Simulation summary

r²SCAN+rVV10 run on AuSn₂Te (R3m) finished: DOS at EF with SOC = 0.39 per eV per atom
DFT-r2SCAN run on C₂Hf₃ScSn₂ (P3m1) finished: DOS at EF with SOC = 0.33 per eV per atom
DFT-r2SCAN run on O₁₀P₃Sn₂ (P2₁/m) finished: DOS at EF with SOC = 0.12 per eV per atom
DFT-r2SCAN run on PdSc₃Te₂Zr₃ (P-62m) finished: DOS at EF with SOC = 0.95 per eV per atom
DFT-r2SCAN run on AuLa₄Ni₃ (Pmm2) finished: DOS at EF with SOC = 0.79 per eV per atom
DFT-r2SCAN run on As₄Hf₂Ni₂Pd₂Ti (Pm) finished: DOS at EF with SOC = 0.10 per eV per atom
DFT-r2SCAN run on P₂Sn (Cmmm) finished: DOS at EF with SOC = 0.35 per eV per atom
r²SCAN+rVV10 run on KNaSbTl (F-43m) finished: DOS at EF with SOC = 0.01 per eV per atom
DFT-r2SCAN run on Sn₃SrZn₃ (R-3m) finished: DOS at EF with SOC = 0.35 per eV per atom
DFT-r2SCAN run on La2Pd3AuZn4 (P-4m2) finished: DOS at EF with SOC = 0.54 per eV per atom
r²SCAN+rVV10 run on Ag₃AuTe₂ (P-1) finished: DOS at EF with SOC = 0.19 per eV per atom
DFT-r2SCAN run on Ir3Zn (Imm2) finished: DOS at EF with SOC = 0.49 per eV per atom, cohesive energy with SOC = 5.28 eV/atom